crystal & symmetry & method & remark & energy of mixing from BaSbAs2 and BaSbP2 in the C2/m structure [meV/atom] \\
\hline
BaSbAsP & C2 & WC & doubtful: it includes the strain energy of another functional's geometry & 9.263 \\